Calculated properties

compound	symmetry	system	theory	remark	result	expt.
tetragonal GaIn5P6	P-4m2	-	PBE	-	average volume per atom 25.5 Å^3/atom	-
tetragonal HfO4W	P4/mmm	-	PBEsol	-	ΔHf -2.50 eV per atom	-
cubic GePb	F-43m	-	PBE	-	average volume per atom 33.6 Å^3/atom	-
cubic Ru3Si	Fm-3m	-	SevenNet-l3i5 (machine-learned potential)	without LO-TO splitting	highest-frequency Γ mode without LO–TO splitting 226 cm⁻¹	-
tetragonal Ca3Cl2Cu2O4	I4/mmm	under uniaxial strain of +1.2% in the [001] direction	PBEsol	-	DOS within ~0.4 eV of EF 0.140 states/eV per atom; strain energy 0.326 meV atom⁻¹; stress along the uniaxial loading direction (positive for tension) 0.570 GPa	-
CSi3	P3m1	-	r2SCAN	-	DOS within ~0.2 eV of EF 0.183 states/eV per atom; Fermi velocity averaged over the Fermi surface 5.149 10⁵ m/s	-
tetragonal Br3Cs2Rb	I4/mmm	in the unit cell of Cs2RbCl3	HSE06@PBE	-	calculated bandgap 5.62 eV	-
orthorhombic NiPtSi2	Pmn2_1	(100)-plane biaxial strain: +1.6%	AM05	-	average volume per atom 13.5 Å^3/atom	-
orthorhombic Co5Fe6Ni	Cmmm	(001)-plane biaxial strain: -1%	CHGNet 0.3.0 (machine-learned potential)	doubtful: it relaxed to a cell whose proportions differ from the given one's by over 8%	average volume per atom 11.4 Å^3/atom	-
CdH2O2	-	2D sheet, both in-plane lattice constants changed by -1%	PET-OMat-S (machine-learned potential)	without LO-TO splitting	highest-frequency Γ mode without LO–TO splitting 3794 cm⁻¹	-
Cs2YAgF6	Fm-3m	+4.5% biaxial strain in the (110) plane, other dimensions held	r2SCAN	-	lowest q = 0 optical phonon frequency ν_opt (minus sign if imaginary) 35.65 cm⁻¹; relative permittivity εr (electronic contribution, averaged over directions) 2.293; long-wavelength refractive index n∞ averaged over polarisation directions 1.514	-
orthorhombic F3LiZn	Cmcm	-	PBE0@PBE	-	calculated minimum direct band gap 7.782 eV	-
CdFeTe3O8	C2	-	PBE+U	-	lattice parameter along the a axis 13.19 angstrom; lattice constant b 5.565 angstrom; lattice constant c 12.16 angstrom; β (conventional cell) 96.70 degrees	-
SnSi5	P21/m	+2% biaxial strain in the (001) plane	r2SCAN	-	reciprocal of the direction-averaged inverse hole effective mass 0.229 m₀; strain energy 10.32 meV atom⁻¹; average in-plane stress (tensile positive) 3.614 GPa	-
α-VSO5	P4/n	spins ferromagnetic	PBE	doubtful: it includes the strain energy of another functional's geometry	ΔHf -1.71 eV per atom	VSO5 (phase not stated): formation enthalpy -1309 kJ/mol (298 K)
PbSe (lead selenide)	-	2D sheet	MACE-MPA-0 (machine-learned potential)	without LO-TO splitting	highest-frequency Γ mode without LO–TO splitting 158 cm⁻¹	-